Simulation summary

formula & space group & theory & mean atomic volume [Å³ per atom] \\
\hline
BiAl(BO3)2 & C2 & HSEsol & 13.7 \\